DFT results

Th₄Si₃S (Cmmm, No. 65)
functional: r²SCAN
density: 8.08 g/cm³
E_compound − E_competing phases: 9 meV per atom
crystal binding energy relative to isolated atoms: 6.18 eV per atom
total density of states (TDOS) at E_F: 0.43 per eV per atom

2H-niobium ditelluride
functional: r2SCAN+rVV10
density: 7.02 g/cm³
E_compound − E_competing phases: -48 meV per atom
crystal binding energy relative to isolated atoms: 4.47 eV per atom
total density of states (TDOS) at E_F: 0.47 per eV per atom
measured: NbTe2 (hexagonal): density 7.6 g/cm³ (298 K)